Calculated properties

We ran MEAM (force field) on AlPd7 (I4/mmm, No. 139) (+1.6% equibiaxial strain in (001)) and found that its E(ε) − E(0) is 5.210 meV/atom and its average in-plane normal stress (+ tensile, − compressive) is 3.900 GPa.
We ran PET-OMat-S (machine-learned potential) on Cu4Ag3 (I4/mmm, No. 139) (-2% equibiaxial strain in (001)) and found that its E(ε) − E(0) is 1.545 meV/atom and its average in-plane normal stress (+ tensile, − compressive) is -0.865 GPa.
We ran PET-OMat-S (machine-learned potential) on Al4Co2TaTi (Pmm2, No. 25) (-0.75% equibiaxial strain in (010)) and found that its E(ε) − E(0) is 1.201 meV/atom and its average in-plane normal stress (+ tensile, − compressive) is -1.835 GPa.
We ran PET-OMat-S (machine-learned potential) on Ti4Sn3SrO12 (Amm2, No. 38) (uniaxial ε_[010] = -1.5%, ε_⊥ = 0) and found that its E(ε) − E(0) is 1.643 meV/atom and its uniaxial stress σ (positive in tension) is -2.497 GPa.